DFT results

[RPBE//r2SCAN+rVV10] amorphous Si3N4 with 4.3 NH2 and 4.3 NH per nm², etch step (*N)2(*NH)SiF + HF(g) + HF(g) → (*N)(*NH)SiF2 + *NH + HF(g) (HF breaking the Si-N back bond (to *N), with a second HF as the proton's relay), at the Si that starts bonded to F at 1.61, N at 1.70, N at 1.78 and N at 1.82 Å, whose 1.78 Å bond breaks, 1.16 nm² cell (remark: not checked against measurements; a proton is already shared or passed in the adsorbed state; one patch of a glass that a learned potential made; one site of one small amorphous model; the surface is metastable, as it has a lower form): energy of co-adsorption of both molecules prior to reaction (exothermic negative) = -1.05 eV